Calculated properties

Ag2Cu3 [P4/mmm], (110) surface, 7.9 Å film; r2SCAN+SOC (remark: doubtful); density of states N(E) averaged over approximately EF ± 0.2 eV: 0.346 states/eV per atom
RbBS2, (11-20) thin film, about 8 Å thick; vdW-DF-C09; calculated energy gap: 2.70 eV
(110) Hf2TaRu surface [P4/mmm, no. 123], 11.3 Å film; PET-MAD-S 1.6 (machine-learned potential); E_surf: 2.29 J/m^2
VCr2Mn3 [P4/mmm, no. 123], neutral manganese vacancy defect (next to 4 Cr and 4 V), 24-atom cell; rVV10; density of states N(E) averaged over approximately EF ± 0.4 eV: 1.252 states/eV per atom
GeSi7 [C2/m, no. 12], neutral silicon vacancy defect (site 4 of 7), 48-atom cell, Ge-rich; PET-MAD-S 1.6 (machine-learned potential); formation enthalpy: 3.89 eV
SrRuP2O8 [C2/m, no. 12], nitrogen-on-oxygen substitution (site 1 of 3), 12.5% N; PBEsol; density of states N(E) averaged over approximately EF ± 0.4 eV: 0.239 states/eV per atom; spin polarization near the Fermi level: 25.68 %; net spin magnetic moment per cell: 1.002 μB; maximum local spin moment: 0.432 μB
(010) InAlPAs surface [Pmm2, no. 25], 10.2 Å film; PBEsol; E_vac − E_CBM: 4.43 eV
ZrNi5Al4 [P4/mmm, no. 123]; LDA; density of states N(E) averaged over approximately EF ± 0.4 eV: 0.560 states/eV per atom
PtNb2S4Se2 [C2/m]; optB88-vdW; density of states N(E) averaged over approximately EF ± 0.4 eV: 0.171 states/eV per atom
Ca3Au4Ge2 [C2/m], (110) surface, 8.2 Å film; optB88-vdW (remark: doubtful: it includes the strain energy of another functional's geometry); E_surf: 1.06 J/m^2
tetragonal WO3 [P4/ncc, no. 130]; r2SCAN; calculated widest DOS gap near the Fermi level EF: 1.535 eV; calculated energy gap between occupied and unoccupied states: 1.535 eV; vs experiment: WO3 (P21/c): band gap 2.7 eV (indirect)
TiTe [P4/nmm, no. 129]; rVV10; density of states N(E) averaged over approximately EF ± 0.4 eV: 0.859 states/eV per atom
(100) famatinite-type InGa3N4 surface, 4.6 Å film; HSE06; average nearest-neighbour interatomic distance: 1.843 Å; height difference between the highest and lowest nuclei in the film: 3.902 Å; minimum atomic pair distance r_min: 1.475 Å
Zn3In, (001) thin film, about 8 Å thick, with Pb for the outermost In; HSE12s; E_vac − EF: 4.20 eV
SrHfP2O8 [C2/m, no. 12], germanium-on-phosphorus substitution, 1 in 6; PBEsol; energy of substitution: 5.10 eV
MgCd2Zn3Te6 [Pmm2, no. 25], neutral zinc vacancy defect (site 2 of 3), 24-atom cell; HSE06 (remark: doubtful: the moment doesn't fit the electron count, so bands are partly filled on this k-mesh); calculated widest DOS gap near the Fermi level EF: 1.541 eV; calculated energy gap between occupied and unoccupied states: 0.000 eV; net spin magnetic moment per cell: 1.25 μB; maximum local spin moment: 0.182 μB
SbTe [P-3m1, no. 164], iodine-on-tellurium substitution (site 2 of 3), 1 in 24; rev-vdW-DF2 (remark: doubtful); energy of substitution: 0.06 eV
Nb2SC MAX phase, neutral interstitial helium atom, 32-atom cell; PBEsol; largest displacement of a host atom: 0.147 Å
NbW3Se6Te2 [Pm, no. 6], neutral interstitial lithium atom, 24-atom cell, from the pure elements; r2SCAN (remark: doubtful: it includes the strain energy of another functional's geometry); formation enthalpy: -1.15 eV
(10-10) Zr3Mn3Ge2Si surface [P-62m, no. 189], 17.0 Å film; PBEsol; E_vac − EF: 3.64 eV
BaMo6Te8 [R-3], neutral Mo-on-Te antisite (3-fold site), 30-atom cell, from the pure elements; HSE06 (remark: doubtful: it includes the strain energy of another functional's geometry); formation enthalpy: 3.81 eV
PdSn2 [Fm-3m, no. 225], neutral interstitial oxygen atom, 24-atom cell, Pd-rich; PBEsol; formation enthalpy: -0.49 eV
Cr8Co [I4/mmm, no. 139], neutral interstitial nitrogen atom, 27-atom cell; r2SCAN; density of states N(E) averaged over approximately EF ± 0.4 eV: 0.798 states/eV per atom; spin polarization near the Fermi level: -1.40 %; net spin magnetic moment per cell: 7.108 μB; maximum local spin moment: 1.675 μB
(10-11) Co2AgSn4 surface [R-3m, no. 166], 10.7 Å film; BEEF-vdW; E_vac − EF: 4.51 eV
FrRb4H5 [Immm], F substituting for H (site 1 of 3), 1 in 15; PBEsol; energy of substitution: -4.91 eV
Bi3InSb2Te9, neutral tellurium vacancy defect (site 2 of 9) in a sheet, 30-atom cell; HISS; calculated widest DOS gap near the Fermi level EF: 0.782 eV
CuAgBrCl3 [P1]; optB88-vdW (remark: doubtful: it includes the strain energy of another functional's geometry); formation energy referenced to the Pm phases of Ag2BrCl3 and Cu2BrCl3: -0.558 meV/atom
Hf4CN3 [P4/mmm]; r2SCAN+D3(BJ)+SOC (remark: doubtful: it includes the strain energy of another functional's geometry); enthalpy of formation: -1.79 eV/atom
(110) FeCo2Al3 surface [P4/mmm, no. 123], 4.0 Å film; GAM; density of states N(E) averaged over approximately EF ± 0.2 eV: 1.242 states/eV per atom; spin polarization near the Fermi level: -54.45 %; maximum local spin moment: 2.516 μB
Ta2AlC MAX phase [P63/mmc], neutral H interstitial, 32-atom cell; revTPSS; density of states N(E) averaged over approximately EF ± 0.4 eV: 0.310 states/eV per atom
Ti2Sn3S6Se4 [C2/m]; TM; calculated energy gap: 0.00 eV
(100) W3Mo surface [I4/mmm, no. 139], 4.5 Å film; r2SCAN; E_vac − EF: 4.58 eV